Computed values

- ordered Rb0.75K0.25I (Cmmm, No. 65), -1% (001) biaxial strain: PBEsol lowest zone-center optical phonon frequency (negative if imaginary) 22.54 1/cm, ε∞ (isotropic average) 2.908, long-wavelength index of refraction (isotropic average) 1.705
- ordered In0.5Ga0.5P (C2/m, No. 12): PBEsol electronic DOS in a window of about ±0.4 eV centered on the Fermi energy 0.479 states/eV per atom, highest Γ-point phonon frequency of the simulation cell 257.0 1/cm
- CoNiAl2 (P4/mmm, No. 123): r2SCAN (remark: without LO-TO splitting) highest optical phonon frequency at Γ 380 1/cm
- Mg7CdO8 (Cmmm): DD-r2SCANH calculated minimum direct band gap 6.727 eV